Calculated properties

| Compound | Space group | Case | Functional | Remark | Result |
|---|---|---|---|---|---|
| orthorhombic scandium copper oxide ScCu3O6 | Cmmm | - | SevenNet-0 (machine-learned potential) | - | volume 10.5 Å³ per atom |
| tetragonal Ru4Co3 intermetallic | I4/mmm | - | PBEsol | - | volume 12.0 Å³ per atom |
| CaAu2Sn7 | I4/mmm | +0.75% uniaxial strain along [001] | r2SCAN | - | volume 26.3 Å³ per atom |
| rhombohedral cobalt silicide Co3Si2 | R-3m | - | r2SCAN | - | density of states within about 0.2 eV of the Fermi level 0.583 states/eV per atom; spin polarisation near the Fermi level -49.63 %; largest spin moment on one atom 0.575 μB |
| orthorhombic RhPtCu2Al2 intermetallic | Fmm2 | - | TM | - | density of states within about 0.2 eV of the Fermi level 0.521 states/eV per atom |
| tetragonal V6CrRu intermetallic | P4/mmm | - | HSE06 | doubtful: it includes the strain energy of another functional's geometry | formation energy -0.10 eV per atom |
| hexagonal Y3Sc3RhPbSi | P-6 | under biaxial strain of -3.6% in the (0001) plane, other dimensions fixed | r2SCAN | - | energy relative to the unstrained cell 36.32 meV/atom; mean in-plane stress, positive in tension -7.098 GPa |
| TiRu3 | Pm-3m | - | PET-OMat-S (machine-learned potential) | - | volume 14.3 Å³ per atom |
| tetragonal CoPt2Pd5 intermetallic | I4/mmm | ferromagnetic order | r2SCAN | - | density of states within about 0.4 eV of the Fermi level 1.149 states/eV per atom; spin polarisation near the Fermi level -37.93 %; largest spin moment on one atom 2.347 μB |
| tetragonal barium lanthanum magnesium sulfide BaLa2MgS5 | I4/mcm | under uniaxial strain of -1% in the [110] direction | PBEsol | - | volume 23.8 Å³ per atom |
| Mg3ZnS4 | P-43m | - | GLLB-SC | - | mean electron effective mass 0.29 electron masses |
| rhombohedral beryllium mercury telluride BeHg6Te7 | R3 | - | HSE06 | - | calculated smallest direct gap 0.461 eV; hole mass (harmonic mean over directions) 0.091 m_e |
| triclinic C14H14Cl2HgN2O | P-1 | - | vdW-DF3-opt1 | - | calculated smallest direct gap 2.195 eV |
| monoclinic copper mercury indium sulfide CuHg2InS4 | Cm | under biaxial strain of -3.6% in the (100) plane, other dimensions fixed | PET-OMat-S+D3(BJ) (machine-learned potential) | - | energy relative to the unstrained cell 25.93 meV/atom; mean in-plane stress, positive in tension -5.232 GPa |
| B2 TiAu | - | - | r2SCAN | doubtful | net magnetic moment 0.56 μB per atom |
| tetragonal Ba2CuFeO3S | P4/nmm | - | PBEsol+DMFT | - | largest lasting moment of a d shell in the paramagnet 4.676 μB; largest instantaneous moment of a d shell 4.706 μB |
| tetragonal gold indium antimonide Au2InSb | P4/mmm | - | PBEsol | - | formation energy -0.11 eV per atom |
| β-acetonitrile (C2H3N) | Cmc21 | - | GLLB-SC | - | mean electron effective mass 1.60 electron masses |
| Ti3AlC2 MAX phase | - | biaxially strained by -3% in the (11-20) plane | PBEsol | - | volume 11.9 Å³ per atom |
| trigonal Hf4TiSe5Te5 | P3m1 | under uniaxial strain of +1.5% in the [1-100] direction | HSE06 | - | density of states within about 0.4 eV of the Fermi level 0.177 states/eV per atom |
| triclinic C8H9FN2O3 | P-1 | - | rVV10 | doubtful | hole mass (harmonic mean over directions) 2.882 m_e |
| tetragonal HfMn2Ga5 intermetallic | I4/mmm | spin-paired calculation | LAK | - | density of states within about 0.4 eV of the Fermi level 0.904 states/eV per atom |
| NbRuCo4 | F-43m | +1.5% biaxial strain in the (111) plane, other dimensions held | PBEsol | - | mean distance to the nearest neighbour 2.467 Å; shortest distance from Co to its first shell of neighbours 2.331 Å; longest distance from Co to its first shell of neighbours 2.374 Å |
| trigonal HfSn4S4Se6 | P3m1 | biaxially strained by +1% in the (0001) plane | r²SCAN+D3(BJ) | - | lattice constant a 3.784 Å; lattice constant c 30.32 Å; density 5.544 g/cm³; mean distance to the nearest neighbour 2.649 Å; shortest distance from Se to its first shell of neighbours 2.685 Å; longest distance from Se to its first shell of neighbours 2.701 Å |